Simulation summary

[r2SCAN] Fe3PtC [Pm-3m, No. 221]: ΔEf = 0.02 eV per atom
[r2SCAN+rVV10] NaCaHO [P4/nmm, No. 129]: ΔEf = -1.77 eV per atom
[r2SCAN+rVV10] HgSb2 [P-3m1]: ΔEf = 0.04 eV per atom
[r2SCAN+rVV10] Dy2Se2S [Immm, No. 71]: ΔEf = -2.24 eV per atom
[r2SCAN] Hf10Pt3B17 [Amm2]: ΔEf = -1.05 eV per atom
[r2SCAN] Li2In [Cmcm, No. 63]: ΔEf = -0.36 eV per atom
[r2SCAN] LiBa24Sb6I29 [Cm, No. 8]: ΔEf = -1.84 eV per atom
[r2SCAN] Hf4Cu3Sb [I4/mmm, No. 139]: ΔEf = -0.17 eV per atom